Q: What does HSE06 hybrid DFT give for GePtS₃Se in C2/m?
A: The calculated bandgap energy is 1.3 eV.

Q: What does r2SCAN meta-GGA give for CsZn₄BiAs₂ in P4/mmm (external pressure of 0.5 GPa)?
A: The calculated bandgap energy is 0.0 eV.

Q: What does r2SCAN meta-GGA give for SrPd2In in P63/mmc (+1% uniaxial strain along [11-20], other dimensions held)?
A: The calculated bandgap energy is 0.0 eV.

Task: estimate the r2SCAN meta-GGA result for NaC₂O₂ in C2/m.
Answer: calculated bandgap energy 2.6 eV

Q: What does revTPSS give for Ca₂PdRh in Fm3̄m (with the lattice vectors of Ca₂PdAu)?
A: The calculated bandgap energy is 0.0 eV.

Q: What does MS0 give for SrLi2GeS2Se2 in C2 (+1% biaxial strain in the (001) plane)?
A: The calculated bandgap energy is 2.3 eV.

Q: What does MS2 give for half-Heusler ZrRhSb?
A: The calculated bandgap energy is 1.2 eV.

Task: estimate the GGA-PBEsol result for Ca2PtGaN in P4/mmm.
Answer: calculated bandgap energy 0.0 eV

Q: What does N12-SX give for In₂PAs in R3̄m?
A: The calculated bandgap energy is 1.0 eV.

Task: estimate the BEEF-vdW result for MgAg₂SnS₄ in I4̄.
Answer: calculated bandgap energy 0.9 eV

Q: What does DFT-LDA give for PdAlSb in F4̄3m (with the lattice vectors of NiAlSb)?
A: The calculated bandgap energy is 0.0 eV.

Task: estimate the r2SCAN meta-GGA result for Mg₃PCl₃ in Pm.
Answer: calculated bandgap energy 2.5 eV